Simulation summary

Compound; Symmetry; Case; Functional; Remark; Formation energy E_f [eV]
orthorhombic scandium germanide (ScGe3); Cmcm; neutral vacant Sc site, 32-site supercell, μ_Ge at the Ge-rich limit; PBEsol; -; 1.58
tetragonal rhodium gallium sulfide (Rh5GaS8); I-4m2; neutral O at an interstitial site, 28-atom cell, μi = μi(pure element); HSE06; doubtful: it includes the strain energy of another functional's geometry; -1.20